When B occupying Si sites at the (131) twin plane in C54 TiSi2 (1.37 solute atoms per nm², axes named a < b < c) is calculated with r²SCAN (remark: not checked against measurements), the segregation energy from the same sort of site in bulk TiSi2 (negative if bound) (most stable site) is -1.08 eV.